Task: estimate the r²SCAN result for dialuminum trisulfide (Al2S3) [Cc, #9].
Answer: stiffness matrix element C46 -11.1 GPa

Q: What does r²SCAN give for SrSiTeO6 [P-31c]?
A: The stiffness matrix element C11 is 293 GPa, the stiffness matrix element C12 is 116 GPa, the stiffness matrix element C13 is 57.5 GPa, the stiffness matrix element C33 is 145 GPa, the stiffness matrix element C44 is 48.2 GPa and the stiffness matrix element C15 is 22.3 GPa.